Rb2ScInIBr5 in #1 / r2SCAN+D3(BJ)-ATM+SOC / energy of mixing ΔE_mix (reference states: Rb2ScInI6 and Rb2ScInBr6, both in space group R-3): -3.572 meV per atom